[PBEsol (partly with r2SCAN force constants) + T-matrix and Boltzmann transport] 3C-SiC, germanium atom occupying a carbon lattice site (GeC), neutral, defect concentration 1 × 10²⁰ cm⁻³ (remark: the same calculation in r2SCAN missed its lab check): average phonon-defect scattering rate at 2 THz due to force-constant changes only = 0.084 ns⁻¹, average phonon-defect scattering rate at 3 THz due to force-constant changes only = 0.48 ns⁻¹, average phonon-defect scattering rate at 4 THz due to force-constant changes only = 1.9 ns⁻¹, average phonon-defect scattering rate at 6 THz due to force-constant changes only = 21 ns⁻¹, average phonon-defect scattering rate at 8 THz due to force-constant changes only = 140 ns⁻¹, average phonon-defect scattering rate at 12 THz due to force-constant changes only = 68 ns⁻¹
[r2SCAN + T-matrix and Boltzmann transport] zinc-blende InP in F-43m, #216, gold atom occupying an indium lattice site (AuIn), -2 charge state, 1 × 10²⁰ defects per cm³, excluding phonon scattering by free carriers (remark: this method missed its lab check on dopants that give free carriers; the defect's scattering is probably a little low): average phonon-defect scattering rate at 0.5 THz due to force-constant changes only = 0.018 ns⁻¹, average phonon-defect scattering rate at 1 THz due to force-constant changes only = 0.89 ns⁻¹, average phonon-defect scattering rate at 1.5 THz due to force-constant changes only = 85 ns⁻¹, average phonon-defect scattering rate at 2 THz due to force-constant changes only = 40 ns⁻¹, average phonon-defect scattering rate at 3 THz due to force-constant changes only = 38 ns⁻¹
[r2SCAN + T-matrix and Boltzmann transport] 2H-AlN, arsenic atom occupying an aluminum lattice site (AsAl), neutral, defect concentration 1 × 10²⁰ cm⁻³ (remark: this method missed its lab check): average phonon-defect scattering rate at 2 THz due to force-constant changes only = 1.7 ns⁻¹, average phonon-defect scattering rate at 3 THz due to force-constant changes only = 14 ns⁻¹, average phonon-defect scattering rate at 4 THz due to force-constant changes only = 110 ns⁻¹, average phonon-defect scattering rate at 6 THz due to force-constant changes only = 130 ns⁻¹, average phonon-defect scattering rate at 8 THz due to force-constant changes only = 96 ns⁻¹, average phonon-defect scattering rate at 12 THz due to force-constant changes only = 87 ns⁻¹
[HSE06 (partly with r2SCAN force constants) + T-matrix and Boltzmann transport] C in Fd-3m, Na on C's site, neutral, 3 unpaired electrons, 1e20 defects/cm³ (remark: the same calculation in r2SCAN missed its lab check; leaves out scattering by the defect's spin or reorientation; from a small supercell, whose images affect the defect strongly; rough, as an atom is too loosely held to be harmonic): average phonon-defect scattering rate at 4 THz due to force-constant changes only = 61 ns⁻¹, average phonon-defect scattering rate at 6 THz due to force-constant changes only = 27 ns⁻¹, average phonon-defect scattering rate at 8 THz due to force-constant changes only = 18 ns⁻¹, average phonon-defect scattering rate at 12 THz due to force-constant changes only = 49 ns⁻¹, average phonon-defect scattering rate at 16 THz due to force-constant changes only = 120 ns⁻¹, average phonon-defect scattering rate at 24 THz due to force-constant changes only = 120 ns⁻¹
[PBEsol (partly with r2SCAN force constants) + T-matrix and Boltzmann transport] c-BAs, fluorine in an interstitial position (Fᵢ), -1 charge state, 1 × 10²⁰ defects per cm³, excluding phonon scattering by free carriers (remark: the same calculation in r2SCAN missed its lab check on dopants that give free carriers): average phonon-defect scattering rate at 1.5 THz due to force-constant changes only = 0.15 ns⁻¹, average phonon-defect scattering rate at 2 THz due to force-constant changes only = 0.48 ns⁻¹, average phonon-defect scattering rate at 3 THz due to force-constant changes only = 2.6 ns⁻¹, average phonon-defect scattering rate at 4 THz due to force-constant changes only = 13 ns⁻¹, average phonon-defect scattering rate at 6 THz due to force-constant changes only = 16 ns⁻¹, average phonon-defect scattering rate at 8 THz due to force-constant changes only = 19 ns⁻¹
[PBEsol (partly with r2SCAN force constants) + T-matrix and Boltzmann transport] diamond cubic Si in Fd-3m, #227, chlorine in an interstitial position (Clᵢ), +1 charge state, 1 × 10²⁰ defects per cm³, excluding phonon scattering by free carriers (remark: the same calculation in r2SCAN missed its lab check on dopants that give free carriers; from a small supercell, whose images affect the defect strongly; rough, as an atom is too loosely held to be harmonic): average phonon-defect scattering rate at 1 THz due to force-constant changes only = 0.019 ns⁻¹, average phonon-defect scattering rate at 1.5 THz due to force-constant changes only = 0.13 ns⁻¹, average phonon-defect scattering rate at 2 THz due to force-constant changes only = 0.85 ns⁻¹, average phonon-defect scattering rate at 3 THz due to force-constant changes only = 70 ns⁻¹, average phonon-defect scattering rate at 4 THz due to force-constant changes only = 83 ns⁻¹, average phonon-defect scattering rate at 6 THz due to force-constant changes only = 59 ns⁻¹
[HSE06 (partly with r2SCAN force constants) + T-matrix and Boltzmann transport] diamond-cubic Ge, substitutional zinc impurity (ZnGe), -2 charge state, 1 × 10²⁰ defects per cm³, excluding phonon scattering by free carriers (remark: the same calculation in r2SCAN missed its lab check on dopants that give free carriers): average phonon-defect scattering rate at 0.5 THz due to force-constant changes only = 0.025 ns⁻¹, average phonon-defect scattering rate at 1 THz due to force-constant changes only = 0.45 ns⁻¹, average phonon-defect scattering rate at 1.5 THz due to force-constant changes only = 3.5 ns⁻¹, average phonon-defect scattering rate at 2 THz due to force-constant changes only = 53 ns⁻¹, average phonon-defect scattering rate at 3 THz due to force-constant changes only = 40 ns⁻¹, average phonon-defect scattering rate at 4 THz due to force-constant changes only = 10 ns⁻¹
[PBEsol (partly with r2SCAN force constants) + T-matrix and Boltzmann transport] rock-salt MgO, hydrogen in an interstitial position (Hᵢ), -1 charge state, 1 × 10²⁰ defects per cm³, excluding phonon scattering by free carriers (remark: the same calculation in r2SCAN missed its lab check on dopants that give free carriers; the defect's scattering is probably a little low): average phonon-defect scattering rate at 2 THz due to force-constant changes only = 8.0 ns⁻¹, average phonon-defect scattering rate at 3 THz due to force-constant changes only = 48 ns⁻¹, average phonon-defect scattering rate at 4 THz due to force-constant changes only = 130 ns⁻¹, average phonon-defect scattering rate at 6 THz due to force-constant changes only = 280 ns⁻¹, average phonon-defect scattering rate at 8 THz due to force-constant changes only = 130 ns⁻¹, average phonon-defect scattering rate at 12 THz due to force-constant changes only = 150 ns⁻¹
[r2SCAN + T-matrix and Boltzmann transport] beta-Si3N4 in P63/m, C on N's site, 2c (on the threefold axis) N site, charge -1, no free-carrier scattering, 1e20 defects/cm³ (remark: this method missed its lab check on dopants that give free carriers; the defect's scattering is probably a little low; the change in the bonds probably reaches beyond the atoms calculated; this method makes the pure crystal's conductivity far too high): average phonon-defect scattering rate at 2 THz due to force-constant changes only = 0.091 ns⁻¹, average phonon-defect scattering rate at 3 THz due to force-constant changes only = 0.70 ns⁻¹, average phonon-defect scattering rate at 4 THz due to force-constant changes only = 1.8 ns⁻¹, average phonon-defect scattering rate at 6 THz due to force-constant changes only = 21 ns⁻¹, average phonon-defect scattering rate at 8 THz due to force-constant changes only = 30 ns⁻¹, average phonon-defect scattering rate at 12 THz due to force-constant changes only = 28 ns⁻¹
[PBEsol (partly with r2SCAN force constants) + T-matrix and Boltzmann transport] alpha-Al₂O₃ in R-3c, #167, phosphorus atom occupying an aluminum lattice site (PAl), neutral, defect concentration 1 × 10²⁰ cm⁻³ (remark: the same calculation in r2SCAN missed its lab check): average phonon-defect scattering rate at 2 THz due to force-constant changes only = 0.78 ns⁻¹, average phonon-defect scattering rate at 3 THz due to force-constant changes only = 5.1 ns⁻¹, average phonon-defect scattering rate at 4 THz due to force-constant changes only = 27 ns⁻¹, average phonon-defect scattering rate at 6 THz due to force-constant changes only = 180 ns⁻¹, average phonon-defect scattering rate at 8 THz due to force-constant changes only = 140 ns⁻¹, average phonon-defect scattering rate at 12 THz due to force-constant changes only = 130 ns⁻¹
[r2SCAN + T-matrix and Boltzmann transport] monoclinic Ga₂O₃, scandium atom occupying a gallium lattice site (ScGa), Ga(oct) site, charge state 0, [defect] = 1 × 10²⁰ cm⁻³ (remark: this method missed its lab check): average phonon-defect scattering rate at 1.5 THz due to force-constant changes only = 0.26 ns⁻¹, average phonon-defect scattering rate at 2 THz due to force-constant changes only = 0.99 ns⁻¹, average phonon-defect scattering rate at 3 THz due to force-constant changes only = 7.1 ns⁻¹, average phonon-defect scattering rate at 4 THz due to force-constant changes only = 21 ns⁻¹, average phonon-defect scattering rate at 6 THz due to force-constant changes only = 14 ns⁻¹
[r2SCAN + T-matrix and Boltzmann transport] α-GaN, fluorine in an interstitial position (Fᵢ), -1 charge state, 1 × 10²⁰ defects per cm³, excluding phonon scattering by free carriers (remark: this method missed its lab check on dopants that give free carriers; the defect's scattering is probably a little low): average phonon-defect scattering rate at 1 THz due to force-constant changes only = 0.056 ns⁻¹, average phonon-defect scattering rate at 1.5 THz due to force-constant changes only = 0.27 ns⁻¹, average phonon-defect scattering rate at 2 THz due to force-constant changes only = 0.81 ns⁻¹, average phonon-defect scattering rate at 3 THz due to force-constant changes only = 3.7 ns⁻¹, average phonon-defect scattering rate at 4 THz due to force-constant changes only = 13 ns⁻¹, average phonon-defect scattering rate at 6 THz due to force-constant changes only = 30 ns⁻¹
[r2SCAN + T-matrix and Boltzmann transport] zinc-blende CdTe in F-43m, Zn on Cd's site, neutral, 1e20 defects/cm³ (remark: this method missed its lab check; a lower structure may have been missed; this charge state may not be the stable one): average phonon-defect scattering rate at 0.5 THz due to force-constant changes only = 0.099 ns⁻¹, average phonon-defect scattering rate at 1 THz due to force-constant changes only = 7.0 ns⁻¹, average phonon-defect scattering rate at 1.5 THz due to force-constant changes only = 23 ns⁻¹
[r2SCAN + T-matrix and Boltzmann transport] zinc indium gallium oxide ZnInGaO₄ in R3m, #160, iron atom occupying an indium lattice site (FeIn), ordered structure, neutral charge state, 5 unpaired electrons, defect concentration 1×10²⁰ cm⁻³ (remark: this method missed its lab check; leaves out scattering by the defect's spin or reorientation; the real, disordered material conducts heat much less well): average phonon-defect scattering rate at 0.5 THz due to force-constant changes only = 0.0028 ns⁻¹, average phonon-defect scattering rate at 1 THz due to force-constant changes only = 0.045 ns⁻¹, average phonon-defect scattering rate at 1.5 THz due to force-constant changes only = 0.23 ns⁻¹, average phonon-defect scattering rate at 2 THz due to force-constant changes only = 0.71 ns⁻¹, average phonon-defect scattering rate at 3 THz due to force-constant changes only = 17 ns⁻¹, average phonon-defect scattering rate at 4 THz due to force-constant changes only = 30 ns⁻¹
[r2SCAN + T-matrix and Boltzmann transport] rutile SnO₂ in P4₂/mnm, #136, iron in an interstitial position (Feᵢ), 1 × 10^20 defects per cm^3, each with charge +3 and 5 unpaired electrons, no phonon scattering by free carriers (remark: this method missed its lab check on dopants that give free carriers; the defect's scattering is probably a little low; leaves out scattering by the defect's spin or reorientation): average phonon-defect scattering rate at 1.5 THz due to force-constant changes only = 5.5 ns⁻¹, average phonon-defect scattering rate at 2 THz due to force-constant changes only = 24 ns⁻¹, average phonon-defect scattering rate at 3 THz due to force-constant changes only = 130 ns⁻¹, average phonon-defect scattering rate at 4 THz due to force-constant changes only = 140 ns⁻¹, average phonon-defect scattering rate at 6 THz due to force-constant changes only = 150 ns⁻¹, average phonon-defect scattering rate at 8 THz due to force-constant changes only = 170 ns⁻¹
[r2SCAN + T-matrix and Boltzmann transport] bixbyite In₂O₃, chromium atom occupying an indium lattice site (CrIn), C2-symmetric In site, charge +1, 2 unpaired electrons, no free-carrier scattering, 1e20 defects/cm³ (remark: this method missed its lab check on dopants that give free carriers; the defect's scattering is probably a little low; leaves out scattering by the defect's spin or reorientation): average phonon-defect scattering rate at 0.5 THz due to force-constant changes only = 0.0078 ns⁻¹, average phonon-defect scattering rate at 1 THz due to force-constant changes only = 0.15 ns⁻¹, average phonon-defect scattering rate at 1.5 THz due to force-constant changes only = 0.90 ns⁻¹, average phonon-defect scattering rate at 2 THz due to force-constant changes only = 3.6 ns⁻¹, average phonon-defect scattering rate at 3 THz due to force-constant changes only = 25 ns⁻¹, average phonon-defect scattering rate at 4 THz due to force-constant changes only = 39 ns⁻¹
[r2SCAN + T-matrix and Boltzmann transport] zinc-blende GeSi, calcium atom occupying a silicon lattice site (CaSi), ordered structure, charge state -2, off-center Ca, free-carrier scattering neglected, defect concentration 1 × 10²⁰ cm⁻³ (remark: this method missed its lab check on dopants that give free carriers; the real, disordered material conducts heat much less well): average phonon-defect scattering rate at 0.5 THz due to force-constant changes only = 0.073 ns⁻¹, average phonon-defect scattering rate at 1 THz due to force-constant changes only = 1.4 ns⁻¹, average phonon-defect scattering rate at 1.5 THz due to force-constant changes only = 15 ns⁻¹, average phonon-defect scattering rate at 2 THz due to force-constant changes only = 200 ns⁻¹, average phonon-defect scattering rate at 3 THz due to force-constant changes only = 130 ns⁻¹, average phonon-defect scattering rate at 4 THz due to force-constant changes only = 97 ns⁻¹
[HSE06 (partly with r2SCAN force constants) + T-matrix and Boltzmann transport] zinc-blende GaAs, carbon atom occupying a gallium lattice site (CGa), +1 charge state, 1 × 10²⁰ defects per cm³, excluding phonon scattering by free carriers (remark: the same calculation in r2SCAN missed its lab check on dopants that give free carriers; the defect's scattering is probably a little low): average phonon-defect scattering rate at 0.5 THz due to force-constant changes only = 0.0058 ns⁻¹, average phonon-defect scattering rate at 1 THz due to force-constant changes only = 0.13 ns⁻¹, average phonon-defect scattering rate at 1.5 THz due to force-constant changes only = 1.6 ns⁻¹, average phonon-defect scattering rate at 2 THz due to force-constant changes only = 16 ns⁻¹, average phonon-defect scattering rate at 3 THz due to force-constant changes only = 67 ns⁻¹, average phonon-defect scattering rate at 4 THz due to force-constant changes only = 17 ns⁻¹
[PBEsol (partly with r2SCAN force constants) + T-matrix and Boltzmann transport] zinc-blende AlSb, beryllium atom occupying an aluminum lattice site (BeAl), -1 charge state, 1 × 10²⁰ defects per cm³, excluding phonon scattering by free carriers (remark: the same calculation in r2SCAN missed its lab check on dopants that give free carriers; the defect's scattering is probably a little low): average phonon-defect scattering rate at 0.5 THz due to force-constant changes only = 0.0047 ns⁻¹, average phonon-defect scattering rate at 1 THz due to force-constant changes only = 0.13 ns⁻¹, average phonon-defect scattering rate at 1.5 THz due to force-constant changes only = 2.7 ns⁻¹, average phonon-defect scattering rate at 2 THz due to force-constant changes only = 19 ns⁻¹, average phonon-defect scattering rate at 3 THz due to force-constant changes only = 9.8 ns⁻¹
[HSE06 (partly with r2SCAN force constants) + T-matrix and Boltzmann transport] BN in F-43m, interstitial Na, charge +1, no free-carrier scattering, 1e20 defects/cm³ (remark: the same calculation in r2SCAN missed its lab check on dopants that give free carriers; the defect's scattering is probably a little low): average phonon-defect scattering rate at 3 THz due to force-constant changes only = 0.51 ns⁻¹, average phonon-defect scattering rate at 4 THz due to force-constant changes only = 1.7 ns⁻¹, average phonon-defect scattering rate at 6 THz due to force-constant changes only = 10 ns⁻¹, average phonon-defect scattering rate at 8 THz due to force-constant changes only = 38 ns⁻¹, average phonon-defect scattering rate at 12 THz due to force-constant changes only = 170 ns⁻¹, average phonon-defect scattering rate at 16 THz due to force-constant changes only = 220 ns⁻¹